Calculated properties

Q: What does TM give for a Te_Sb center (site 5 of 6) in AlGa5Sb6 in No. 6 (on 1 of 12 sublattice sites) (remark: doubtful: it includes the strain energy of another functional's geometry)?
A: The substitution energy is 0.28 eV.

Q: What does r2SCAN meta-GGA give for a Sn_Au center in purple gold (AuAl2) (on 1 of 16 sublattice sites) (remark: doubtful)?
A: The substitution energy is 1.72 eV.

Q: What does DFT (PBEsol) give for a Bi_Ru center in Al3Ru2 in No. 139 (on 1 of 10 sublattice sites)?
A: The substitution energy is 4.03 eV.

Q: What does r2SCAN meta-GGA give for Ge substituting for As in AlAs in P42/mnm (1 in 16)?
A: The substitution energy is 2.18 eV.

Task: estimate the r2SCAN+D3(BJ)-ATM result for a Lu_In center in delafossite silver indium oxide (on 1 of 7 sublattice sites).
Answer: substitution energy -4.69 eV

Q: What does DFT-LDA give for an In_Al center (site 1 of 5) in Al5Ag4Ni in No. 6 (on 1 of 20 sublattice sites) (remark: doubtful: it includes the strain energy of another functional's geometry)?
A: The substitution energy is 0.51 eV.

Task: estimate the PET-OMat-S (machine-learned potential) result for a Ga_Al center in AlZnAgSc in No. 216 (on 1 of 8 sublattice sites).
Answer: substitution energy 0.15 eV

Q: What does BEEF-vdW give for a P_S center (site 1 of 4) in Zr2Hf3S8Te2 in No. 164 (on 1 of 32 sublattice sites)?
A: The substitution energy is 1.70 eV.

Q: What does DFT (PBEsol) give for In substituting for Au in Sc2AuAg3 in P4mm (1 in 4) (remark: doubtful)?
A: The substitution energy is 0.81 eV.

Q: What does r2SCAN meta-GGA give for Ga substituting for Co in TaCo2Al in Fm-3m (1 in 16)?
A: The substitution energy is 1.41 eV.

Task: estimate the rVV10 result for a Ti_Mn center in Ge2MnSe4 in No. 166 (on 1 of 4 sublattice sites).
Answer: substitution energy -1.84 eV

Task: estimate the r2SCAN+SOC result for a F_N center (site 1 of 2) in hexagonal ditantalum nitride in No. 162 (on 1 of 9 sublattice sites).
Answer: substitution energy 3.01 eV

Q: What does DFT (PBEsol) give for Au substituting for Pt in PtPdGe4 in R-3m (1 in 4)?
A: The substitution energy is 1.21 eV.

Q: What does HSE06 hybrid DFT give for an As_O center in antiperovskite SnBa3O (on 1 of 8 sublattice sites) (remark: doubtful)?
A: The substitution energy is 4.76 eV.

Q: What does MACE-MPA-0 (machine-learned potential) give for a Cl_Se center (next to 1 Ag and 3 Pt) in AgPt2Se4 in No. 10 (on 1 of 16 sublattice sites)?
A: The substitution energy is 0.40 eV.

Q: What does TM give for an In_Sr center in tetragonal perovskite strontium hafnate (on 1 of 8 sublattice sites) (remark: doubtful: it includes the strain energy of another functional's geometry)?
A: The substitution energy is 5.37 eV.